{"compound": "Re4Fe2PtNi3", "space_group": "P4mm", "method": "r2SCAN meta-GGA", "remark": "doubtful: it includes the strain energy of another functional's geometry", "E_form [eV atom⁻¹]": 0.15}
{"compound": "monoclinic Cu2CdGeS3Se", "space_group": "Cm", "method": "SCAN", "remark": "doubtful: it includes the strain energy of another functional's geometry", "E_form [eV atom⁻¹]": -0.48}